Computed values

| crystal | system | functional | remark | result |
|---|---|---|---|---|
| clean (110) surface of tungsten | reaction HfCp(NMe2)3 → C11H22HfN3* + H* (by C-H scission; HfCp(NMe2)3 = (cyclopentadienyl)tris(dimethylamido)hafnium) at a full inhibitor layer of aniline (bound by aniline → C6H6N* + ½ H2; 2.7 per nm²), 1.48 nm² cell, gas at 10 Pa | transition-state theory on r2SCAN+rVV10 | not checked against measurements; a product has no bond to the surface, and might desorb; assumes that the H is carried off; with estimated vibrations | log10(r_net / s⁻¹) per site at 150 °C, competing reactions neglected -8.9; log10(r_net / s⁻¹) per site at 250 °C, competing reactions neglected -8.6; log10(r_net / s⁻¹) per site at 350 °C, competing reactions neglected -8.3 |
| TiN(111), with a full layer of O in the places of the next N, and H on one O in three, carrying the product of O-H* + CoCp2 → O-Co(C5H5)* + CpH | reaction Co(C5H5)* + H2 → CoH* + CpH, 0.93 nm² cell, gas at 10 Pa | transition-state theory on optB88-vdW//r2SCAN+rVV10 | not checked against measurements; the precursor's own reaction is doubtful; the reference surface isn't in its lowest form | log10(r_net / s⁻¹) per site at 150 °C, competing reactions neglected -14.5; log10(r_net / s⁻¹) per site at 250 °C, competing reactions neglected -12.4; log10(r_net / s⁻¹) per site at 350 °C, competing reactions neglected -9.3; log10(r_net / s⁻¹) per site at 450 °C, competing reactions neglected -7.1 |
| clean (110) surface of molybdenum | tris(tert-butoxy)(hydroxy)silane adsorbed on a full inhibitor layer of (dimethylamino)trimethylsilane (bound by SiMe3(NMe2) → SiC5H14N* + ½ H2; 2.0 per nm²), 1.54 nm² cell, gas at 10 Pa | transition-state theory on r2SCAN+rVV10 | not checked against measurements; with estimated vibrations | log10 of the equilibrium fractional coverage of the molecular (non-dissociated) precursor state at 250 °C, ignoring its reactions -9.3 |
| Cl-terminated Si(100)-(2×1), one Cl per surface dimer atom | tetrakis(ethylmethylamido)hafnium adsorbed, 1.18 nm² cell | r2SCAN+rVV10 | an electron probably moves on adsorption; crowded by its periodic images | d_min(H_molecule–Cl_surface) 2.82 angstrom |
| bare TiC(100) against amorphous SiO2 terminated by 4.1 OH per nm² | initial uptake of (cyclopentadienyl)tris(dimethylamido)hafnium with no inhibitor, precursor at 10 Pa | transition-state theory on optB88-vdW//r2SCAN+rVV10 (no better than guessing on published processes) | r2SCAN+rVV10 missed its lab check on sticking probabilities; first steps on ideal surfaces, not a film's selectivity; one patch of a glass that a learned potential made; the limits are for a further step that takes 1 s or no time; the slab has a lower form; this approach missed its lab check on selectivity; uptake on TiC(100) is rough | log₁₀ of uptake rate on TiC(100) over SiO2 (lower limit, 150 °C) -3.8; log₁₀ of uptake rate on TiC(100) over SiO2 (lower limit, 250 °C) -7.6; log₁₀ of uptake rate on TiC(100) over SiO2 (lower limit, 350 °C) -10.2; upper estimate of the log10 relative uptake rate, TiC (100) versus SiO2, at 150 °C 0.0; upper estimate of the log10 relative uptake rate, TiC (100) versus SiO2, at 250 °C -0.7; upper estimate of the log10 relative uptake rate, TiC (100) versus SiO2, at 350 °C -2.1 |
| OH-terminated wz-CoO(0001), 5.7 bridge-bonded OH per nm², a model for cobalt's native oxide | reaction SiMe2(NMe2)2 → SiMe2(NMe2)* + NMe2* (SiMe2(NMe2)2 = bis(dimethylamino)dimethylsilane), 1.40 nm² cell | r2SCAN+rVV10 | this method missed its lab check on barriers; includes a rearrangement of the surface | transition-state energy relative to the adsorbed state 0.86 eV |
| clean (0001) surface of ruthenium | bis(1-dimethylamino-2-propoxo)nickel adsorbed, 1.57 nm² cell | rev-vdW-DF2//r2SCAN+rVV10 | this method missed its lab check on desorption; the adsorbed molecule has a nearly broken bond | non-dissociative adsorption energy (negative if bound) -2.78 eV |
| model SiOCH: methylated a-SiO2, 2.8 Si-CH3 nm⁻², 1.4 OH nm⁻² | reaction O-H* + Co(iPr-amd)2 → O-Co(iPr-amd)* + HiPr-amd (Co(iPr-amd)2 = bis(N,N'-diisopropylacetamidinato)cobalt), 1.45 nm² cell, gas at 10 Pa | transition-state theory on rev-vdW-DF2//r2SCAN+rVV10 | this method missed its lab check on sticking probabilities; one patch of a glass that a learned potential made; the slab may have a lower form | log10(r_net / s⁻¹) per site at 150 °C, competing reactions neglected 3.7; log10(r_net / s⁻¹) per site at 250 °C, competing reactions neglected 2.2; log10(r_net / s⁻¹) per site at 350 °C, competing reactions neglected 1.1; log10(r_net / s⁻¹) per site at 450 °C, competing reactions neglected 0.4 |
| amorphous HfO2 surface with an OH density of 6.7 nm⁻² | tris(methylcyclopentadienyl)yttrium adsorbed, 1.19 nm² cell | ωB97M-V//r2SCAN+rVV10 | not checked against measurements; crowded by its periodic images; one patch of a glass that a learned potential made | non-dissociative adsorption energy (negative if bound) -1.69 eV |
| clean (111) surface of copper | triethylaluminium adsorbed on a full inhibitor layer of aniline (bound by aniline → C6H6N* + ½ H2; 5.4 per nm²), 1.48 nm² cell, gas at 10 Pa | transition-state theory on r2SCAN+rVV10 | not checked against measurements; with estimated vibrations | log10 of the equilibrium fractional coverage of the molecular (non-dissociated) precursor state at 250 °C, ignoring its reactions -9.0 |
| amorphous Al2O3 surface with an OH density of 7.2 nm⁻² | reaction O-H* + MoF6 → O-MoF5* + HF at a full inhibitor layer of bis(dimethylamino)dimethylsilane (bound by SiMe2(NMe2)2 + H* → SiC4H12N* + C2H7N; 1.8 per nm²), less one molecule per cell,, 1.11 nm² cell | rev-vdW-DF2//r2SCAN+rVV10 | not checked against measurements; one patch of a glass that a learned potential made; the slab has a lower form | inhibitor-induced shift in transition-state energy (inhibited minus uninhibited surface, each at its best site) 0.01 eV |
| a-Si3N4 with 4.3 NH2/nm² and 4.3 NH/nm² | reaction N-H* + HfCl4 → N-HfCl3* + HCl at a full inhibitor layer of (3-aminopropyl)triethoxysilane (bound by APTES → SiC9H22NO3* + H*; 1.7 per nm²), 1.16 nm² cell, gas at 10 Pa | transition-state theory on optB88-vdW//r2SCAN+rVV10 | not checked against measurements; its edge-sharing tetrahedra may be unusually reactive; one patch of a glass that a learned potential made; the reference layer relaxed to a lower form; the slab has a lower form; with estimated vibrations | Arrhenius activation energy of the surface reaction starting from the adsorbed state at 250 °C 1.30 eV; log10 of the forward rate constant from the adsorbed state (s⁻¹) at 250 °C 0.6; log10 γ (γ = reaction probability per collision) at 250 °C -0.8 |
| bare NiSi(010), in the setting Pnma, whose b is the shortest axis | MoCl5 adsorbed on a full inhibitor layer of butanethiol (bound by BuSH → C4H9S* + H*; 4.4 per nm²), 1.13 nm² cell, gas at 10 Pa | transition-state theory on r2SCAN+rVV10 | not checked against measurements; each molecule is taken to wait as the bound ion; the adsorbed precursor is ionized, so this holds only at about one per cell; the slab has a lower form; with estimated vibrations | log10 of the equilibrium fractional coverage of the molecular (non-dissociated) precursor state at 400 °C, ignoring its reactions -1.4 |
| θ-phase TaN(0001) capped by one monolayer of NH in the next N positions | MoO2Cl2 adsorbed, 0.89 nm² cell | rev-vdW-DF2//r2SCAN+rVV10 | not checked against measurements; crowded by its periodic images; its electronic state is in doubt; the adsorbed molecule is an ion | non-dissociative adsorption energy (negative if bound) -0.67 eV |
| Ge(100)-(2×1):H with one H per dimer atom versus amorphous HfO2 with 6.7 OH nm⁻² | initial uptake of MoO2Cl2 with no inhibitor, precursor at 10 Pa | transition-state theory on HSE06-D3(BJ)//r2SCAN+rVV10 (no better than guessing on published processes) | r2SCAN+rVV10 missed its lab check on sticking probabilities; first steps on ideal surfaces, not a film's selectivity; one patch of a glass that a learned potential made; this approach missed its lab check on selectivity | log10 uptake selectivity (rate on H-terminated Ge over rate on HfO2) at 550 °C -6.3 |
| clean (111) surface of rhodium | RuO4 adsorbed, 0.99 nm² cell, gas at 10 Pa | transition-state theory on rev-vdW-DF2//r2SCAN+rVV10 | this method missed its lab check on desorption; a bond of the adsorbed molecule is much longer than in the gas; its electronic state is in doubt; r2SCAN+rVV10's magnetism here may be an artefact | log10 of the equilibrium fractional coverage of the molecular (non-dissociated) precursor state at 250 °C, ignoring its reactions 0.0 |
| amorphous InGaZnO4 with 6.9 OH per nm² | reaction O-H* + MoF6 → O-MoF5* + HF (with that O pulled off the surface in the product's settled form), 1.16 nm² cell | HSE06-D3(BJ)//r2SCAN+rVV10 | r2SCAN+rVV10 missed its lab check on barriers; one patch of a glass that a learned potential made; other bonds change too; the slab has a lower form | transition-state level, with the zero of energy at the separated reactants -1.24 eV |
| clean (001) surface of C54-type TiSi2 | reaction C4H10O3P* + H2 → BuPO3H2 + H* at a full inhibitor layer of butylphosphonic acid (bound by BuPO3H2 → PC4H10O3* + H*; 3.8 per nm²), 1.57 nm² cell | r2SCAN+rVV10 | this method missed its lab check on layers' densities and losses; the slab has a lower form | reaction energy from the separated reactants to the adsorbed products 0.68 eV; reaction energy from the separated reactants to the separated products 3.71 eV; ΔE_r for non-interacting reactants going to non-interacting products, with the surface annealed 3.11 eV; energy of desorption of the volatile product 3.04 eV |
| hexagonal-phase La2O3(0001) hydroxylated to 10.0 OH groups/nm² | reaction MoO2Cl2 → MoO2Cl* + Cl*, 1.20 nm² cell, gas at 10 Pa | transition-state theory on HSE06-D3(BJ)//r2SCAN+rVV10 | r2SCAN+rVV10 missed its lab check on sticking probabilities; a higher saddle may lie on the way; an unconfirmed saddle; includes a surface proton's move; other bonds change too; the product can fall back, so it assumes a further step that takes 1 s; the product is barely a minimum; the slab has a lower form; the surface has many forms, and lower ones may exist; with estimated vibrations | log10(r_net / s⁻¹) per site at 150 °C, competing reactions neglected 0.0; log10(r_net / s⁻¹) per site at 250 °C, competing reactions neglected 0.0; log10(r_net / s⁻¹) per site at 350 °C, competing reactions neglected 0.1; log10(r_net / s⁻¹) per site at 450 °C, competing reactions neglected 0.1 |
| hydroxylated rutile SnO2(110), with 4.7 terminal OH and 4.7 bridging OH per nm² | reaction Ru(tmm)(CO)3 → Ru(tmm)(CO)2* + CO (Ru(tmm)(CO)3 = tricarbonyl(trimethylenemethane)ruthenium) at a full inhibitor layer of (dimethylamino)trimethylsilane (bound by SiMe3(NMe2) + H* → SiC3H9* + C2H7N; 2.3 per nm²), less one molecule per cell,, 1.29 nm² cell, gas at 10 Pa | transition-state theory on rev-vdW-DF2//r2SCAN+rVV10 | not checked against measurements; sensitive to the slab's thickness; with estimated vibrations | activation energy from the local Arrhenius slope for gaseous product desorption at 250 °C 0.05 eV; common logarithm of k_des in s⁻¹ for the volatile product at 250 °C 12.7 |
| clean (111) surface of platinum | reaction C2H3O2* + H2 → AcOH + H* at a full inhibitor layer of acetic acid (bound by AcOH → C2H3O2* + ½ H2; 7.2 per nm²), 1.67 nm² cell | RPBE//r2SCAN+rVV10 | r2SCAN+rVV10 missed its lab check on layers' densities and losses | transition-state level, with the zero of energy at the separated reactants 0.59 eV; maximum activation energy from any minimum along the reaction path 0.17 eV; reaction energy from the separated reactants to the adsorbed products -0.62 eV; reaction energy from the separated reactants to the separated products -1.45 eV; energy of desorption of the volatile product -0.83 eV |
| amorphous WO3 with 4.1 OH/nm² (model of the native oxide on W) | reaction MoCl5 → MoCl4* + Cl* at a full inhibitor layer of acetic acid (bound by AcOH + OH* → C2H3O2* + H2O; 3.4 per nm²), 1.46 nm² cell | optB88-vdW//r2SCAN+rVV10 | not checked against measurements; one patch of a glass that a learned potential made | transition-state level, with the zero of energy at the separated reactants -0.73 eV; transition-state energy relative to the adsorbed state 0.49 eV; inhibitor-induced shift in transition-state energy (inhibited minus uninhibited surface, each at its best site) 0.08 eV; reaction energy from the separated reactants to the adsorbed products -1.46 eV |
| bare Ta(110) | inhibitor layer of aniline (bound by aniline → C6H6N* + ½ H2), 1.23 nm² cell | rev-vdW-DF2//r2SCAN+rVV10 | r2SCAN+rVV10 missed its lab check on layers' densities and losses | reaction energy per added molecule from 0 to 0.8 per nm² -3.45 eV |
| Si0.5Ge0.5(100)-(2×1), with one H on each dimer atom | reaction Si-H* + PH2(tBu) → Si-PH(tBu)* + H2 (PH2(tBu) = (tert-butyl)phosphine), 1.22 nm² cell, gas at 10 Pa | transition-state theory on ωB97M-V//r2SCAN+rVV10 | r2SCAN+rVV10 missed its lab check on sticking probabilities; one random arrangement of the alloy; with estimated vibrations | log10(r_net / s⁻¹) per site at 150 °C, competing reactions neglected -21.6; log10(r_net / s⁻¹) per site at 250 °C, competing reactions neglected -17.5; log10(r_net / s⁻¹) per site at 350 °C, competing reactions neglected -14.7; log10(r_net / s⁻¹) per site at 450 °C, competing reactions neglected -12.6 |